Simulation summary

With LDA, we obtain for Pb4ZnTe5 (space group C2/m) (remark: doubtful: it includes the strain energy of another functional's geometry) a formation energy per atom of -0.28 eV atom⁻¹. With PET-MAD-S 1.6 (machine-learned potential), we obtain for Mo4Pt5Pd (space group P4/mmm) (remark: without LO-TO splitting) a highest phonon wavenumber at q = 0 (without LO–TO splitting) of 243 1/cm. With HSE06, we obtain for MgCdMn2Te4 (space group R3m) (remark: not the ground state) a G$_{VRH}$ of 13.58 GPa, a VRH Young's modulus of 36.54 GPa, a single-crystal elastic constant C11 of 61.71 GPa, a single-crystal elastic constant C12 of 30.84 GPa, a single-crystal elastic constant C13 of 26.57 GPa and a single-crystal elastic constant C33 of 62.58 GPa. Calculations on η-Mn3N2 (space group I4/mmm) (spins ferromagnetic) with PBEsol yield a V/N of 9.3 Å3/atom. With rev-vdW-DF2, we obtain for SrGeCl$_{6}$ (space group Fm-3m) a Poisson's ratio (Voigt–Reuss–Hill average) of 0.352. Calculations on GaAuTe$_{2}$ (space group I-42d) with r2SCAN yield a single-crystal elastic constant C44 of 28.23 GPa, a Poisson's ratio (Voigt–Reuss–Hill average) of 0.325, a longitudinal wave velocity of the polycrystalline aggregate of 3.383 km s⁻¹, an isotropic aggregate V$_{S}$ of 1.721 km s⁻¹ and a Debye temperature from elastic constants of 184.8 K. Calculations on monosilane (SiH$_{4}$) (space group I-43m) with HSE06+D3 (remark: doubtful: two programs disagree under rVV10) yield a V/N of 14.1 Å3/atom. Calculations on Sc$_{2}$Ba$_{2}$O$_{5}$ (space group C2/m) with r2SCAN yield a conduction-band effective mass of 0.95 m₀.